Computed values

We ran HSE on near-interfacial V_O defect containing 2 added H atoms, a-ZrO₂ on a-SiO₂ (0.3 Å into the amorphous ZrO2 from interface 1) (remark: one site in one model; the passivant doesn't stay bonded at the defect; the defect moves or rebonds away from this site; this method missed its lab check) and found that its isotropic part of the 91Zr hyperfine tensor at the atom with the largest spin, charge state +3 is 77.7 MHz.